Simulation summary

rhombohedral Zr5C4 (R-3m) by r2SCAN → energy of formation -0.91 eV/atom
orthorhombic Co3Zr2Ge4 (Cmce) by r2SCAN → energy of formation -0.47 eV/atom
orthorhombic Zr4C3O (Cmmm) by r2SCAN → energy of formation -1.53 eV/atom
tetragonal Bi2LaLi (P4/nmm) by r2SCANh → energy of formation -0.95 eV/atom
half-Heusler NiZrSb by r2SCAN → energy of formation -0.69 eV/atom
rhombohedral CoFe6Ge (R-3m) by r2SCAN+rVV10 → energy of formation -0.09 eV/atom
KPd2P4 (I4/mmm) by r2SCAN → energy of formation -0.48 eV/atom
tetragonal ZnCs2F4 (I4/mmm) by r2SCAN+rVV10 → energy of formation -2.90 eV/atom
tetragonal Ta5Se2 (I4/mmm) by rev-vdW-DF2 → energy of formation -0.39 eV/atom
NdZr15O32 (P1) by PBEsol → energy of formation -3.45 eV/atom
cubic calcium metatantalate by r2SCAN → energy of formation -3.20 eV/atom
zircon-type ScAsO4 (I41/amd) by r2SCAN → energy of formation -2.46 eV/atom
rhombohedral GaGeSe (R-3m) by r2SCAN+D4 → energy of formation -0.45 eV/atom
ScGa24B7N32 (P1), no spin by r2SCAN → energy of formation -0.65 eV/atom
tetragonal USbAs (P4/nmm) by r2SCAN+rVV10 → energy of formation -0.76 eV/atom
triclinic SbTeSe4 (P-1) by r2SCAN+rVV10 → energy of formation -0.05 eV/atom
rhombohedral Pd4Sc3 (R-3) by r2SCAN → energy of formation -0.92 eV/atom
monoclinic V2CaBaO7 (P21/c) by r2SCAN+U → energy of formation -2.94 eV/atom
monoclinic GaZnLa2C2 (Cm) by r2SCAN → energy of formation -0.46 eV/atom
rhombohedral PbGe2I6 (R-3) by r2SCAN+rVV10 → energy of formation -0.44 eV/atom
monoclinic InSeS (P21/c) by rev-vdW-DF2 → energy of formation -0.38 eV/atom
rhombohedral AlCdAsSe (R3m) by HSE06+D3 → energy of formation -0.60 eV/atom
Ba3Ti3O8 (C2/m) by r2SCAN → energy of formation -3.24 eV/atom
Cu18Sc17AlO36 (P-3m1) by r2SCANh → energy of formation -2.61 eV/atom